First-principles data

At the r2SCAN level, KNiTiS3 (P21/m) shows a shear modulus of elasticity of 28 GPa and a Young's modulus (Y) of 69 GPa.

According to r2SCAN, LiMgN (Pnma) has a shear modulus of elasticity of 87 GPa and a Young's modulus (Y) of 203 GPa.

At the r2SCAN level, La2O (P4/mmm) shows a shear modulus of elasticity of 29 GPa and a Young's modulus (Y) of 77 GPa.

According to r2SCAN+rVV10, Sb2O3 (Fd-3m) has a shear modulus of elasticity of 18 GPa and a Young's modulus (Y) of 44 GPa.

According to r2SCAN, Ca2BiGaO6 (R3) has a shear modulus of elasticity of 63 GPa and a Young's modulus (Y) of 164 GPa.

According to r2SCAN, TmGaAl (P-62m) (spin-unpolarized) has a shear modulus of elasticity of 48 GPa and a Young's modulus (Y) of 121 GPa.

According to r2SCAN, Pr4CoSn8 (Pmm2) has a shear modulus of elasticity of 37 GPa and a Young's modulus (Y) of 92 GPa.

According to r2SCAN, ZrTi2 (P6/mmm) has a shear modulus of elasticity of 50 GPa and a Young's modulus (Y) of 128 GPa.